- gaseous SnCl2(OAc), name: (acetato)dichlorotin: ωB97M-V//ωB97X-D3(BJ) (remark: not checked against measurements) IE_ad 7.60 eV